Compound, Symmetry, Case, Theory, Result
rhombohedral Ca2Rh3Sb, R-3m, face: (0 1 2), DFT (r2SCAN), surface energy of the lowest termination of (012) 0.96 J/m²; work function of the lowest termination of (012) 3.35 eV
cubic CaCu3Sn4O12, Im-3, -, "r²SCAN+U (on a learned potential's structures, which DFT didn't relax again where its forces were small, with any size correction from that potential's own relaxations)", migration barrier for O by vacancies in all three directions 0.83 eV
triclinic ScTi9N9, P-1, neutral N vacancy (VN), DFT (r2SCAN), change of the net moment by a vacancy 0.00 μB
(011) orthorhombic Ni6MnO8 surface, Cmmm, slab: large, the study of adsorption in HSE06 (starting from r²SCAN's structures), adsorption energy of OH by HSE06 0.82 eV
monoclinic Ca2NiTeO6, P2_1/c, -, r²SCAN+U, formation energy -2.24 eV per atom
tetragonal Ag2ZnSiTe4, I-42m, -, r²SCAN+rVV10, density 5.78 g/cm³; energy above competing phases 34 meV/atom; cohesive energy 3.02 eV/atom
monoclinic BiScO4, P2/c, -, G₀W₀@r²SCAN (with r²SCAN's spin-orbit coupling added), calculated excess of the least direct gap over the band gap by G0W0 with spin-orbit coupling 0.05 eV
(010) orthorhombic Ho6CoTe2 surface, Amm2, -, DFT (r2SCAN), surface energy 0.68 J/m²
(10-11) rhombohedral AgAu surface, R-3m, -, DFT (r2SCAN), surface energy 1.04 J/m²
trigonal BaPb2Cl6, P-31m, -, r²SCAN+rVV10, magnetic moment 0.00 μB per atom
cubic Ca4Ir6O19, I23, -, DFT (r2SCAN), shear modulus 35 GPa; Young's modulus 93 GPa
(100) AuCd-type MoIr surface, -, -, the study of adsorption in the RPA (on RPBE's orbitals and structures), "energy of CO on one atom less that at its best other site, in the RPA -0.32 eV"
BiSc6Se4, Cmcm, -, DFT (r2SCAN), magnetic moment 0.00 μB per atom
MgZrMo3O12, Pna21, -, hybrid DFT (HSE06), calculated least direct gap 5.00 eV
triclinic Bi3CuNb12O36, P1, -, DFT (r2SCAN), calculated band gap 0.55 eV
tetragonal MoB, I4_1/amd, -, DFT (r2SCAN), surface energy of the lowest termination of the easiest face at the B-rich limit 2.89 J/m²; work function of the lowest termination of the easiest face at the B-rich limit 4.60 eV